DFT results

Calculations on Ti2SiGe (Pmmm) (+2.4% biaxial strain in the (100) plane, other dimensions held) with GGA-PBE (remark: without LO-TO splitting) yield a highest-frequency Γ mode without LO–TO splitting of 333 cm-1.
Calculations on a sheet of TiPt2S2Se4 with GGA-PBEsol (remark: doubtful) yield an electron affinity (EA) of 4.93 eV.
With r²SCAN+D4, we obtain for TeBr2 (P42/mnm) (at 4 GPa) a hole effective mass (harmonic mean over directions) of 0.331 mₑ.
With GGA-PBE, we obtain for Ni3Cu3Sn2 (Amm2) (-4.5% biaxial strain in the (001) plane) a density of states within about 0.2 eV of the Fermi energy of 0.547 states/eV per atom, an E_strain of 35.03 meV atom⁻¹ and a half-trace of the in-plane stress tensor (compression negative) of -8.654 GPa.
Calculations on SrNi2As2 (I4/mmm) with GGA-PBEsol (remark: doubtful: it includes the strain energy of another functional's geometry) yield an E_f of -0.68 eV atom⁻¹.
With r²SCAN, we obtain for Zn3InAlO6 (R3m) a calculated direct band gap of 1.023 eV.
With revTPSS, we obtain for Co2PdPtCu4 (P4mm) a density of states within about 0.2 eV of the Fermi energy of 0.629 states/eV per atom, a degree of spin polarisation around E_F of -45.17 % and a highest spin moment of any atom of 1.797 Bohr magnetons.
Calculations on GaAl2As3 (P3m1) (-1% biaxial strain in the (11-20) plane) with GGA-PBEsol yield a volume of 22.7 Å3/atom.